DFT results

Crystal & System & Theory & Remark & Result \\
\hline
amorphous SiOCN with 11% H (modelled as Si40O40N18C10H14) & reaction Si-C + H2S → Si-SH + H-C of one molecule with one Si-C bond, at one 1.88 Å bond picked as typical, with the attacked Si bonded to 2 O, 1 N and 1 C, and the leaving C to 2 H and 2 Si at angles of 106°, 106° and 129° to the bond, with the molecule beside it, before it reacts & r2SCAN+rVV10 & the glass is a bond-switching model & interatomic distance from the attacked Si center to the leaving-group C 1.89 Å; r(Si_attacked–S_molecule) 3.48 Å; distance between the S of the molecule and the transferred H 1.33 Å; distance between the leaving C and the transferred H 4.13 Å \\
organosilicate glass (SiCOH) in porous form (methyl:Si = 2:3, cell formula Si27C18O45H54) & reaction Si-CH3 + HBr → Si-Br + CH4 of one molecule with one Si-CH3 bond, initial state with the molecule next to the bond, one site chosen for a low-lying TS, bond length 1.84 Å, attacked Si neighbors: 3 O + 1 C, leaving C neighbors: 3 H + 1 Si, angles to the bond: 111°, 111°, 111° & r2SCAN+rVV10 & the glass is a bond-switching model & interatomic distance from the attacked Si center to the leaving-group C 1.84 Å; r(Si_attacked–Br_molecule) 4.13 Å; distance between the Br of the molecule and the transferred H 1.44 Å; distance between the leaving C and the transferred H 3.92 Å \\